ZrRhZnIn [No. 216]
functional: r2SCAN meta-GGA
colour CIELAB (L*): 75
colour CIELAB (a*): 0.00
colour CIELAB (b*): -1
colour CIELAB (C*): 1

YMgZn10 [No. 47]
functional: r2SCAN meta-GGA
colour CIELAB (L*): 83
colour CIELAB (a*): -1
colour CIELAB (b*): -1
colour CIELAB (C*): 1

Pt3Ag7 [No. 12]
functional: r2SCAN meta-GGA
colour CIELAB (L*): 81
colour CIELAB (a*): 2
colour CIELAB (b*): 6
colour CIELAB (C*): 6

YPd3Ga4 [No. 123]
functional: r2SCAN meta-GGA
colour CIELAB (L*): 83
colour CIELAB (a*): 3
colour CIELAB (b*): 12
colour CIELAB (C*): 12

TiCu5Ga2 [No. 123]
functional: r2SCAN meta-GGA
colour CIELAB (L*): 75
colour CIELAB (a*): -1
colour CIELAB (b*): -5
colour CIELAB (C*): 5

Ti2V3C4 [C2/m]
functional: r2SCAN meta-GGA
colour CIELAB (L*): 75
colour CIELAB (a*): 2
colour CIELAB (b*): 3
colour CIELAB (C*): 4

Ba2Pd5Au5 [Pmmm]
functional: r2SCAN meta-GGA
colour CIELAB (L*): 78
colour CIELAB (a*): 1
colour CIELAB (b*): 0.00
colour CIELAB (C*): 1

SrAg2Al2 [No. 139]
functional: r2SCAN meta-GGA
colour CIELAB (L*): 87
colour CIELAB (a*): -1
colour CIELAB (b*): 7
colour CIELAB (C*): 7